Simulation summary

loss of one H atom from adsorbed CH$_{4}$ to the Ir(100) surface, leaving CH$_{3}$* and H* by rev-vdW-DF2 (remark: this method missed its lab check) → activation barrier from the adsorbed reactant 0.36 eV, energy of the transition state relative to the gas-phase reactant 0.21 eV
the reaction HCOOH* → HCOO* + H* on Ru(0001) precovered with 3.1 Me-amd per nm², 1.59 nm² cell, Me-amd: N,N'-dimethylacetamidinate by rev-vdW-DF2 (remark: this method missed its lab check on clean surfaces' barriers) → activation barrier from the adsorbed reactant 0.07 eV, reverse activation barrier from the separately adsorbed products 1.18 eV
dissociation of adsorbed CuI into Cu and I on the Al-terminated (001) surface of θ-CuAl$_{2}$ at a precoverage of 15.7 Al adatoms per nm², in-plane cell area 1.46 nm² by rev-vdW-DF2 (remark: this method missed its lab check on clean surfaces' barriers; the surface itself rearranges; it may split as it lands) → activation barrier from the adsorbed reactant 0.03 eV
SiCl$_{3}$OC(CH$_{3}$)(CHC(CH$_{3}$)(O))(a) → acac(a) + SiCl$_{3}$(a) on CoSi$_{2}$ (110) with Co/Si termination, acac: acetylacetonate by optB88-vdW//rev-vdW-DF2 (remark: the same calculation in rev-vdW-DF2 missed its lab check; a lower, chelated state may have been missed; only an estimate, as no saddle converged) → activation barrier from the adsorbed reactant 0.56 eV
the reaction cyclo[C(O)CHCH2CHCHCHCHCH]* → cyclo[C(O)CCH2CHCHCHCHCH]* + H* on Rh(100) by RPBE//rev-vdW-DF2 → activation barrier from the adsorbed reactant 1.11 eV
decomposition of surface-bound MoF$_{5}$ to surface-bound MoF$_{4}$ and F on Mo(110) with 3.6 coadsorbed C$_{2}$H$_{5}$ per nm², in-plane cell area 1.12 nm² by RPBE//rev-vdW-DF2 (remark: it may split as it lands) → activation barrier from the adsorbed reactant 0.45 eV
Rh(CH$_{2}$CHCH$_{2}$)(CO)$_{2}$* dissociation to Rh(CH$_{2}$CHCH)(CO)$_{2}$* and H* on the Al/Rh-terminated RhAl(110) surface at a preadsorbed CH$_{3}$CH(CH$_{2}$)CH$_{3}$ coverage of 2.0 nm⁻², in-plane cell area 1.01 nm² by rev-vdW-DF2 (remark: this method missed its lab check on clean surfaces' barriers; the layer rearranges into a higher form than its reference, and a lower one may exist; the barrier may be too high, as the path starts above the reactants' lowest state) → activation barrier from the adsorbed reactant 0.96 eV
W(C$_{2}$H$_{5}$)F* dissociation into WF* and C$_{2}$H$_{5}$* on W(110) by r2SCAN+rVV10//rev-vdW-DF2 (remark: the same calculation in rev-vdW-DF2 missed its lab check) → activation barrier from the adsorbed reactant 0.83 eV